Compound & System & Method & Remark & Elastic stiffness constant C$_{44}$ [GPa] & Elastic stiffness constant C$_{55}$ [GPa] & Elastic stiffness constant C$_{66}$ [GPa] \\
\hline
polar orthorhombic HfO$_2$ whose cation sites are 6.25% Y and 3.12% Si, with 1.56% of the O sites vacant to compensate & fully relaxed, one Hf$_{29}$Y$_2$SiO$_{63}$ special quasirandom structure (SQS), single-domain, x_1 along the long axis and x_3 along P, with P referenced to fluorite & DFT (LDA) & not checked against measurements & 75 & 77 & 119 \\
Pca2₁ ZrO$_2$ with 12.5% Ti on the cation sites & (111)-oriented film, ε = -2% (biaxial), one Zr$_{28}$Ti$_4$O$_{64}$ special quasirandom structure, monodomain, x1 along the long cell axis, x3 along P referenced to fluorite & r²SCAN+rVV10 & not checked against measurements & 85 & 93 & 130 \\